SevenNet-0+D3(BJ) (machine-learned potential) predicts that C10H2F2O2S2 [C2/c] (remark: without LO-TO splitting) has a top zone-centre optical mode of 3242 1/cm.

DFT-LDA predicts that MnGaAl2 [I4/mmm] has a bulk elastic modulus of 134 GPa.